First-principles data

Formula & Symmetry & Case & Theory & Remark & Result \\
\hline
Sc2GaAlO6 & Cm & - & mBJ & doubtful & hole conductivity effective mass (directional harmonic mean) 2.173 mₑ \\
ordered Mg0.25Zn0.75O & Cm & +4.5% equibiaxial strain in (001), other strain components zero & PW91 & - & hole conductivity effective mass (directional harmonic mean) 0.572 mₑ; energy relative to the unstrained structure 40.30 meV/atom; average of the two in-plane principal stresses (tension taken as positive) 10.75 GPa \\
AlNbO4 & I-4m2 & - & PBE & - & hole conductivity effective mass (directional harmonic mean) 2.554 mₑ \\
defect chalcopyrite mercury thiogallate & - & ε_[001] = -1%, uniaxial & PBE+D3(BJ) & - & hole conductivity effective mass (directional harmonic mean) 0.400 mₑ \\
Pb3HfSn2O9 & Cmmm & constrained to the Pb3HfTi2O9 lattice & PBE & doubtful & hole conductivity effective mass (directional harmonic mean) 0.526 mₑ \\
ordered Hf0.5Ti0.5O2 & P21/c & [001]–[010] shear strain: +6.75% & PBE & - & hole conductivity effective mass (directional harmonic mean) 3.074 mₑ; energy relative to the unstrained structure 28.68 meV/atom; shearing stress 11.55 GPa \\
MgZn2O3 & P3m1 & constrained to the CdZn2O3 lattice & r2SCAN & - & hole conductivity effective mass (directional harmonic mean) 0.870 mₑ \\
cadmium gallate (CdGa2O4) & R3m & - & PBE & doubtful & hole conductivity effective mass (directional harmonic mean) 2.431 mₑ \\
hexagonal cesium cadmium bromide & - & - & PBEsol & doubtful & hole conductivity effective mass (directional harmonic mean) 0.925 mₑ \\
Ba3ZrTi2O9 & Amm2 & -3% [100] uniaxial strain, lateral dimensions fixed & PBE & doubtful & hole conductivity effective mass (directional harmonic mean) 1.336 mₑ; energy relative to the unstrained structure 11.39 meV/atom \\
YSc2In2N5 & Imm2 & - & AM05 & doubtful & hole conductivity effective mass (directional harmonic mean) 0.366 mₑ \\
Zr3GeO8 & P2/m & - & PBE & - & hole conductivity effective mass (directional harmonic mean) 1.895 mₑ; G_VRH 94.38 GPa; Young's modulus (Voigt–Reuss–Hill average) 244.0 GPa; Poisson's ratio (Voigt–Reuss–Hill average) 0.293; polycrystalline longitudinal elastic wave velocity v_l 7.756 km/s \\